First-principles data

## a-InGaZnO₄ (cooling rate 3 K/ps), O atom (bonded to 1 In, 1 Ga and 1 Zn; 2.81 Å from the defect) at interstitial H (charge +1; as a hydroxyl; nearest metals Zn at 2.3 Å, Ga at 2.4 Å, Zn at 2.4 Å, In at 2.6 Å and Zn at 2.7 Å)
HSE06 on r²SCAN geometries results
remark: such values missed their lab check; a learned potential made the glass
quadrupole coupling C_Q of ¹⁷O: 4.32 MHz

## amorphous In-Ga-Zn oxide (In:Ga:Zn = 1:1:2), O atom (bonded to 2 In and 1 Zn; 3.10 Å from the defect) at an O vacancy holding one H (charge -1; as H on metal; the missing O was bonded to 1 Ga and 2 Zn; nearest metals Zn at 1.6 Å, Zn at 1.9 Å, Ga at 2.0 Å, Zn at 2.9 Å and Ga at 3.3 Å)
HSE06 on r²SCAN geometries results
remark: such values missed their lab check; a learned potential made the glass; it may ionize in a larger cell; metals trap two of the electrons, and in HSE06 such forms are almost never as stable as charge +1
quadrupole coupling C_Q of ¹⁷O: 3.49 MHz

## amorphous 2:1:1 indium-gallium-zinc oxide, O atom (bonded to 2 In and 1 Ga; 3.49 Å from the defect) at interstitial H (charge -1; as H on metal; nearest metals In at 1.7 Å, Zn at 2.3 Å, Ga at 3.0 Å, In at 3.4 Å and In at 3.4 Å)
LAK on r²SCAN geometries results
remark: such values missed their lab check; a learned potential made the glass; usually not the lowest form at this charge
quadrupole coupling C_Q of ¹⁷O: 4.58 MHz

## amorphous 1:3:2 indium-gallium-zinc oxide, O atom (bonded to 1 In and 2 Ga at 1.79 to 2.30 Å), sample 7, generated by quenching, no defect introduced
LAK on r²SCAN geometries results
remark: such values missed their lab check; a learned potential made the glass
quadrupole coupling C_Q of ¹⁷O: 5.41 MHz

## amorphous 3:1:2 indium-gallium-zinc oxide, O atom (bonded to 1 In and 3 Zn at 1.87 to 2.25 Å), sample 5, generated by quenching, no defect introduced
HSE06 on r²SCAN geometries results
remark: such values missed their lab check; a learned potential made the glass
quadrupole coupling C_Q of ¹⁷O: 1.86 MHz

## amorphous Ga₂O₃, O atom (bonded to 3 Ga; 3.37 Å from the defect) at an O vacancy holding two H (charge 0; as two H on metals; the missing O was bonded to 4 Ga; nearest metals Ga at 1.8 Å, Ga at 2.1 Å, Ga at 2.2 Å, Ga at 2.3 Å and Ga at 3.2 Å)
HSE06 on r²SCAN geometries results
remark: such values missed their lab check; a learned potential made the glass
quadrupole coupling C_Q of ¹⁷O: 5.78 MHz

## indium gallium oxide (amorphous, 1 In per 1 Ga), O atom (bonded to 2 In and 1 Ga at 1.83 to 2.20 Å), sample 2, generated by quenching, no defect introduced
r²SCAN results
remark: such values missed their lab check; a learned potential made the glass
quadrupole coupling C_Q of ¹⁷O: 4.73 MHz
field-gradient asymmetry η: 0.17

## amorphous 10:1:1 indium-gallium-zinc oxide, O atom (bonded to 3 In at 2.07 to 2.17 Å), sample 3, generated by quenching, no defect introduced
HSE06 on r²SCAN geometries results
remark: such values missed their lab check; a learned potential made the glass
quadrupole coupling C_Q of ¹⁷O: 6.73 MHz

## amorphous 4:2:3 indium-gallium-zinc oxide, O atom (bonded to 1 In, 1 Ga and 1 Zn at 1.84 to 2.16 Å), sample 3, generated by quenching, no defect introduced
r²SCAN with semicore states results
remark: such values missed their lab check; a learned potential made the glass
quadrupole coupling C_Q of ¹⁷O: 5.09 MHz

## amorphous In-Ga oxide (In:Ga = 3:1), O atom (bonded to 3 In and 1 Ga; 3.70 Å from the defect) at an O vacancy (charge 0; the missing O was bonded to 4 In; nearest metals In at 1.8 Å, In at 2.2 Å, In at 2.3 Å, In at 2.4 Å and Ga at 3.6 Å)
HSE06 on r²SCAN geometries results
remark: such values missed their lab check; a learned potential made the glass
quadrupole coupling C_Q of ¹⁷O: 2.82 MHz

## amorphous 1:1:4 indium-gallium-zinc oxide, O atom (bonded to 1 Ga and 3 Zn; to 1 In, 1 Ga and 2 Zn without the defect; 2.79 Å from the defect) at an O vacancy (charge +2; the missing O was bonded to 1 In, 1 Ga and 1 Zn; nearest metals Ga at 1.9 Å, In at 2.1 Å, Zn at 2.3 Å, Zn at 3.2 Å and Zn at 3.3 Å)
LAK on r²SCAN geometries results
remark: such values missed their lab check; a learned potential made the glass; includes a lasting rearrangement of the glass
quadrupole coupling C_Q of ¹⁷O: 1.93 MHz

## amorphous 3:1:1 indium-gallium-zinc oxide, O atom (bonded to 4 In at 2.12 to 2.31 Å), sample 3, generated by quenching, no defect introduced
HSE06 on r²SCAN geometries results
remark: such values missed their lab check; a learned potential made the glass
quadrupole coupling C_Q of ¹⁷O: 6.03 MHz

## amorphous In-Zn oxide (In:Zn = 1:1), O atom (bonded to 3 In and 1 Zn; to 4 In without the defect; 3.51 Å from the defect) at interstitial H (charge +1; as a hydroxyl; nearest metals In at 2.5 Å, In at 2.7 Å, In at 2.7 Å, Zn at 2.8 Å and Zn at 2.9 Å)
r²SCAN results
remark: such values missed their lab check; a learned potential made the glass; includes a lasting rearrangement of the glass
quadrupole coupling C_Q of ¹⁷O: 2.42 MHz
field-gradient asymmetry η: 0.53

## amorphous In₂O₃, O atom (bonded to 4 In; 3.36 Å from the defect) at an O vacancy (charge +2; the missing O was bonded to 3 In; nearest metals In at 2.5 Å, In at 2.9 Å, In at 3.2 Å, In at 3.6 Å and In at 3.8 Å)
LAK on r²SCAN geometries results
remark: such values missed their lab check; a learned potential made the glass; includes a lasting rearrangement of the glass
quadrupole coupling C_Q of ¹⁷O: -2.43 MHz

## amorphous In-Ga-Zn oxide (In:Ga:Zn = 2:2:1), O atom (bonded to 2 In, 1 Ga and 1 Zn; 3.26 Å from the defect) at interstitial H (charge -1; as a hydroxyl; nearest metals Zn at 2.5 Å, Ga at 2.5 Å, In at 2.8 Å, Zn at 2.8 Å and In at 3.0 Å)
LAK on r²SCAN geometries results
remark: such values missed their lab check; a learned potential made the glass; metals trap two of the electrons, and in HSE06 such forms are almost never as stable as charge +1
quadrupole coupling C_Q of ¹⁷O: 3.10 MHz

## indium gallium oxide (amorphous, 1 In per 2 Ga), O atom (bonded to 2 Ga at 1.82 to 1.85 Å), sample 2, generated by quenching, no defect introduced
r²SCAN results
remark: such values missed their lab check; a learned potential made the glass
quadrupole coupling C_Q of ¹⁷O: 5.14 MHz
field-gradient asymmetry η: 0.71

## indium zinc oxide (amorphous, 5 In per 1 Zn), O atom (bonded to 3 In; 3.91 Å from the defect) at interstitial H (charge -1; as a hydroxyl; nearest metals Zn at 2.4 Å, Zn at 2.5 Å, In at 2.7 Å, In at 2.7 Å and In at 3.5 Å)
r²SCAN results
remark: such values missed their lab check; a learned potential made the glass; it may ionize in a larger cell; metals trap two of the electrons, and in HSE06 such forms are almost never as stable as charge +1; includes a lasting rearrangement of the glass
quadrupole coupling C_Q of ¹⁷O: 5.80 MHz
field-gradient asymmetry η: 0.24

## amorphous 5:1:3 indium-gallium-zinc oxide, O atom (bonded to 3 In and 1 Ga; 3.25 Å from the defect) at interstitial H (charge -1; as a hydroxyl; nearest metals Ga at 2.4 Å, Ga at 2.5 Å, In at 2.6 Å, Zn at 3.0 Å and In at 3.1 Å)
r²SCAN results
remark: such values missed their lab check; a learned potential made the glass; it may ionize in a larger cell; metals trap two of the electrons, and in HSE06 such forms are almost never as stable as charge +1; includes a lasting rearrangement of the glass
quadrupole coupling C_Q of ¹⁷O: 2.65 MHz
field-gradient asymmetry η: 0.41

## amorphous 5:1:6 indium-gallium-zinc oxide, O atom (bonded to 1 In and 3 Zn; 3.35 Å from the defect) at an O vacancy (charge +2; the missing O was bonded to 2 In and 1 Ga; nearest metals In at 2.2 Å, Ga at 2.5 Å, Zn at 3.2 Å, Zn at 3.3 Å and In at 3.3 Å)
r²SCAN results
remark: such values missed their lab check; a learned potential made the glass; includes a lasting rearrangement of the glass
quadrupole coupling C_Q of ¹⁷O: 3.60 MHz
field-gradient asymmetry η: 0.61

## amorphous 1:3:6 indium-gallium-zinc oxide, O atom (bonded to 1 Ga and 3 Zn; 3.05 Å from the defect) at an O vacancy (charge +2; the missing O was bonded to 4 Zn; nearest metals Zn at 2.2 Å, Zn at 2.3 Å, Zn at 2.5 Å, Zn at 2.6 Å and Zn at 2.7 Å)
LAK on r²SCAN geometries results
remark: such values missed their lab check; a learned potential made the glass
quadrupole coupling C_Q of ¹⁷O: 3.47 MHz

## gallium zinc oxide (amorphous, 1 Ga per 5 Zn), O atom (bonded to 5 Zn at 1.92 to 2.31 Å), sample 2, generated by quenching, no defect introduced
HSE06 on r²SCAN geometries results
remark: such values missed their lab check; a learned potential made the glass
quadrupole coupling C_Q of ¹⁷O: -1.67 MHz